LDA run on Hg3ZnS2Te2 in Pmm2 (remark: without LO-TO splitting) finished: highest-frequency Γ mode without LO–TO splitting = 262 cm-1